{"compound": "non-crystalline In-Ga oxide of metal composition In:Ga = 2:1", "system": "O atom (bonded to 3 In and 1 Ga at 1.87 to 2.41 Å), undefected host, quenched structure no. 8", "method": "HSE06 on r²SCAN geometries", "remark": "such values missed their lab check; a learned potential made the glass", "quadrupole coupling C_Q of ¹⁷O [MHz]": 1.97}